Computed values

When PdSe2 (orthorhombic, Pbca) is measured, the band gap is 0.4 eV (polycrystal, thermal gap, p-type). DFT-PBE predicts that the (111) facet of palladium diselenide (PdSe<sub>2</sub>) (Pa-3, cubic) (d<sub>slab</sub> = 7.3 Å) has a calculated band gap of 0.00 eV.